missing oxygen atom in an amorphous InGaZnO4 network quenched at 270 K/ps, sample #5 (168 atoms), Fermi level at the CBM, relative to ½O2; HISS (remark: a learned potential made the glass; not checked against measurements); formation energy at the most stable site in charge state 0: 2.37 eV